Simulation summary

When MnGaNO (No. 29) is calculated with r2SCAN meta-GGA (remark: not the ground state), the orientationally averaged effective hole mass (harmonic average) is 0.600 m_0, the largest on-site spin moment is 4.451 μB and the median photon energy of the optical transitions is 7.188 eV.
When Ge2ZrF8 (No. 12) is calculated with rev-vdW-DF2, the orientationally averaged effective hole mass (harmonic average) is 1.543 m_0.
When C2N2Te3 (Pnma) is calculated with HSE06+D3(BJ) (remark: doubtful), the orientationally averaged effective hole mass (harmonic average) is 0.744 m_0.
We ran GLLB-SC on zinc-blende magnesium telluride (under 4.5 GPa pressure) and found that its orientationally averaged effective hole mass (harmonic average) is 0.479 m_0.
When HfNAt (No. 59) is calculated with rev-vdW-DF2, the orientationally averaged effective hole mass (harmonic average) is 0.267 m_0, the Hill shear modulus is 27.67 GPa, the isotropic Young's modulus in the Voigt–Reuss–Hill (VRH) scheme is 67.78 GPa and the Poisson's ratio from the Hill-averaged bulk and shear moduli is 0.225.
We ran r2SCAN meta-GGA on Sr2TiPtO6 (P4/mbm) (remark: doubtful) and found that its orientationally averaged effective hole mass (harmonic average) is 1.687 m_0.
When SrAuO2 (No. 12) (-0.5% strain applied along the [010] axis) is calculated with MS-B86bl (remark: doubtful), the orientationally averaged effective hole mass (harmonic average) is 1.534 m_0.
When Fr2AsOF5 (No. 107) is calculated with HSE06 hybrid DFT (remark: doubtful), the orientationally averaged effective hole mass (harmonic average) is 2.845 m_0.
We ran r2SCAN+D3(BJ) on C11H17NO3 (No. 1) (under uniaxial strain of +1.5% in the [001] direction, other dimensions fixed) (remark: doubtful) and found that its orientationally averaged effective hole mass (harmonic average) is 4.694 m_0.
We ran rev-vdW-DF2 on BTe (No. 42) (remark: doubtful) and found that its orientationally averaged effective hole mass (harmonic average) is 0.281 m_0.
We ran DFT-LDA on C6Cl2N2S4 (P21/c) (remark: doubtful) and found that its orientationally averaged effective hole mass (harmonic average) is 3.447 m_0.
We ran rVV10 on Y2SeO5 (No. 39) and found that its orientationally averaged effective hole mass (harmonic average) is 1.958 m_0.
We ran GGA-PBEsol on SrCdYTaO6 (F-43m) (on the lattice of SrMgYTaO6) (remark: doubtful) and found that its orientationally averaged effective hole mass (harmonic average) is 0.562 m_0.
When yttrium fluorosulfide (No. 194) is calculated with r2SCAN meta-GGA, the orientationally averaged effective hole mass (harmonic average) is 0.648 m_0.
We ran TASK on LiMgBN2 (No. 119) and found that its orientationally averaged effective hole mass (harmonic average) is 1.242 m_0.
We ran r2SCAN meta-GGA on Al2Ga3N3As2 (No. 5) (-1.5% isotropic strain within the (001) plane) and found that its orientationally averaged effective hole mass (harmonic average) is 1.294 m_0, its E(ε) − E(0) is 4.984 meV per atom and its mean in-plane normal stress in the tension-positive convention is -3.618 GPa.